According to LDA, AlB3N4 (space group P-43m, no. 215) (ε_[110] = -0.5%, uniaxial) has a theoretical band gap of 3.5 eV.

At the revPBE0+SOC level, Sn7STe6 (space group R-3m, no. 166) (remark: doubtful: the gap is so narrow that the bands may be crossed or inverted) shows a theoretical band gap of 0.1 eV.

At the HISS level, BeS (space group Fm-3m) shows a theoretical band gap of 2.1 eV. Measurements on BeS (F-43m) find a band gap of 5.5 eV.

According to HSE06, LaSc2In2N5 (space group Imm2, no. 44) (constrained to the YSc2In2N5 lattice) has a theoretical band gap of 1.7 eV.

At the GGA-PBEsol level, Ru2Rh (space group C2/c, no. 15) (constrained to the Ru2Ni lattice) shows a theoretical band gap of 0.0 eV.

According to GGA-PBEsol, Lu2SnSe (space group R-3m, no. 166) (constrained to the La2SnSe lattice) has a theoretical band gap of 0.0 eV.

At the HISS+SOC level, CuHg2GaSe4 (space group I-4, no. 82) (+2.25% shear deformation between [110] and [001]) shows a theoretical band gap of 0.8 eV.

According to r²SCAN, Ni5SiAs (space group P4/mmm) (+1% uniaxial strain along [001], other dimensions held) has a theoretical band gap of 0.0 eV.